compound  symmetry  case  theory  remark  result
trigonal RhSrO6I  P312, trigonal  -  BEEF-vdW  -  directionally averaged hole effective mass (harmonic mean) 3.996 m_e
anti-K2NiF4-type Ca4As2O  -  -  SevenNet-l3i5+D3(BJ) (machine-learned potential)  -  volume 22.1 Å³/atom
tetragonal NbLaNaKO5  P4/nmm, tetragonal  molybdenum dopant on a niobium site, on 1 of 4 sublattice sites  r2SCAN+D3(BJ)-ATM  -  total magnetic moment per cell 1 Bohr magnetons
trigonal AlMnTlF6  P312, trigonal  neutral interstitial helium, 27-atom supercell  DFT (PBEsol)  -  total magnetic moment per cell 15 Bohr magnetons; maximum site-projected spin moment 4.354 Bohr magnetons
orthorhombic PtNbSi  Pnma, orthorhombic  (0 1 0) surface, film 7.6 angstroms in thickness  BEEF-vdW  -  electron work function 4.75 eV
monoclinic Al2FeLiO6  C2/m, monoclinic  manganese dopant on an iron site, on 1 of 5 sublattice sites  hybrid DFT (HSE06)  not the ground state  unit-cell parameter a 4.833 Å; lattice parameter b 8.422 Å; c-axis length 5.473 Å; ⟨d⟩ from the doped site to its 6 NNs 1.873 Å; relative change in volume per atom 0.406 %
Cd5SSeTe3  Cm  neutral Se interstitial, 30-atom cell, from the pure elements  DFT (PBEsol)  -  energy of formation 0.81 eV
trigonal ruthenium(III) iodide  P-31m, trigonal  tin dopant on a ruthenium site, on 1 of 6 sublattice sites  r2SCAN+rVV10  -  N(E) within ~0.4 eV of E_F 0.744 states/eV per atom; spin polarisation in the vicinity of the Fermi level -49.79 %; total magnetic moment per cell 3.987 Bohr magnetons; maximum site-projected spin moment 0.693 Bohr magnetons